[HSE12s] trigonal ZrTi5C4 in P3m1, trigonal: mean atomic volume = 12.6 Å3/atom
[DFT (PBEsol)] tetragonal Pb2GeO4 in I4/mmm, tetragonal, at the lattice parameters of Ca2GeO4: median of the energy distribution of optical transitions = 6.141 eV
[DFT (LDA)] monoclinic As4S2TeSeCl4 in Cm, monoclinic (remark: doubtful: it includes the strain energy of another functional's geometry): formation energy from the elements = -0.43 eV per atom
[DFT (PBEsol)] monoclinic Ag2CdSiS2Se2 in C2, monoclinic, +1.6% biaxial strain in (001), no Poisson relaxation: conduction-band effective mass = 0.11 m_e
[HISS] cubic Ba4Ni in Pm-3m, cubic (remark: without LO-TO splitting): highest Γ-point phonon frequency = 90 1/cm
[hybrid DFT (HSE06)] D03 Cu3Sn, 16 GPa: DOS within ~0.2 eV of E_F = 0.155 states/eV per atom, mean carrier speed at the Fermi energy = 16.08 10⁵ m/s
[mBEEF] tetragonal Mo4IrRhCo2 in P4/mmm, tetragonal: mean atomic volume = 13.4 Å3/atom
[SevenNet-l3i5 (machine-learned potential)] OsSbP in Pmn21: VRH shear modulus G = 52.55 GPa, aggregate Young's modulus Y (VRH) = 141.6 GPa, Poisson's ratio from the Hill-averaged bulk and shear moduli = 0.347, isotropic aggregate V_P = 4.644 km s⁻¹, polycrystalline shear wave velocity = 2.246 km s⁻¹, Debye temperature from elastic wave velocities = 285.6 K
[DFT (r2SCAN)] tetragonal SrCuMnGe2 in I-4m2, tetragonal, uniaxial strain ∥ [001]: +3%, transverse dimensions constant: magnetic moment = 0.80 μB per atom
[DFT (r2SCAN)] rhombohedral TiAlO3 in R-3, rhombohedral, under biaxial strain of +0.5% in the (0001) plane: magnetic moment = 0.20 μB per atom
[DFT (r2SCAN)] rhombohedral Rb3NbSeTe3 in R3m, rhombohedral: conduction-band effective mass = 1.03 m_e
[optPBE-vdW] orthorhombic Zr2TiCo2Si3 in Cmc2_1, orthorhombic (remark: doubtful: it includes the strain energy of another functional's geometry): formation energy from the elements = -0.77 eV per atom
[hybrid DFT (HSE06)] Na3CrH6 in C2/m, -1.5% biaxial strain in the (001) plane, other dimensions held: magnetic moment = 0.30 μB per atom
[PET-OMAD-S (machine-learned potential)] tetragonal Mg5RhZn in P4/mmm, tetragonal: second-order elastic constant C44 = 33.93 GPa, Poisson's ratio from the Hill-averaged bulk and shear moduli = 0.283, isotropic aggregate V_P = 4.966 km s⁻¹, polycrystalline shear wave velocity = 2.731 km s⁻¹, Debye temperature from elastic wave velocities = 337.3 K
[DFT (r2SCAN)] Fe2Pt3Ni2 in C2/m: formation energy from the elements = -0.19 eV per atom
[DSH] triclinic C10H20N6NiO8S2 in P-1, triclinic, 2 GPa: computed E_g = 6.89 eV